RPBE + harmonic transition-state theory on rescaled r2SCAN geometries and vibrations run on TaN (space group P-62m), C migration by the interstitial mechanism, at rest C takes a site of N and pushes that atom out, in the fastest direction, along [001], under 1 bar each of CH4 and H2, as if the solution stayed dilute and no compound formed (remark: not checked against measurements; the lowest interstitial has a host atom off its site, which may take a high barrier to reach; in the undisturbed crystal it would dissolve less, bind to vacancies much more strongly and perhaps move faster; one saddle of the network is mostly a move of host atoms, with an assumed prefactor; a lower path may have been missed; reaching this path from the most stable site may cost more) finished: base-10 logarithm of the permeability in atoms per meter per second at 100 °C = -71.5, base-10 logarithm of the permeability in atoms per meter per second at 400 °C = -27.5, base-10 logarithm of the permeability in atoms per meter per second at 800 °C = -6.9